{"compound": "TaNb2Se6 (tantalum niobium selenide)", "system": "sheet", "method": "DFT (PBE)", "WF [eV]": 4.96}
{"compound": "rhombohedral PdBr2 (palladium bromide)", "space_group": "R-3m, #166", "method": "LDA (VWN)", "electronic density of states near the Fermi level (within about 0.2 eV) [states/eV per atom]": 1.602, "mean Fermi velocity ⟨vF⟩ [10⁵ m/s]": 2.381}
{"compound": "LaSbFe2O6", "space_group": "R3", "method": "rSCAN", "electronic density of states near the Fermi level (within about 0.2 eV) [states/eV per atom]": 0.477, "spin polarization P close to the Fermi level [%]": -29.41, "largest atomic spin magnetic moment [μ_B]": 3.757}
{"compound": "monoclinic HfTiSiGe", "space_group": "Pm, #6", "system": "-3% biaxial strain in the (001) plane", "method": "MACE-MPA-0 (machine-learned potential)", "cell volume per atom [A^3/atom]": 16.1}
{"compound": "monoclinic In3Ga5N8 (indium gallium nitride)", "space_group": "Pm, #6", "method": "r2SCAN meta-GGA", "theoretical band gap [eV]": 1.22}
{"compound": "orthorhombic ZrNb intermetallic", "space_group": "Cmmm, #65", "observed": "Nb0.5Zr0.5 (alloy, bcc, Im-3m): Debye temperature 238 K (calorimetric)", "method": "r2SCAN meta-GGA", "polycrystalline shear wave velocity [km s⁻¹]": 1.854, "Debye temperature from elastic constants [K]": 229.7}
{"compound": "orthorhombic TaTi3Si4 (tantalum titanium silicide)", "space_group": "Pmmm, #47", "system": "-0.8% biaxial strain in the (001) plane", "method": "r2SCAN meta-GGA", "cell volume per atom [A^3/atom]": 14.7}
{"compound": "orthorhombic BaTiO3 (barium titanium oxide)", "space_group": "Amm2, #38", "system": "+3% uniaxial strain along [010], other dimensions held", "observed": "unstrained BaTiO3 (P4mm): band gap 3.05 eV (approximate value)", "method": "GW (G₀W₀@PBE)", "theoretical band gap [eV]": 3.96}